DFT (PBE) gives TiTaNbC3 (space group P-3m1) (P-3m1 order with 0% unlike pairs) (remark: doubtful: it includes the strain energy of another functional's geometry) an energy relative to the P3m1 order of 10.27 meV/atom.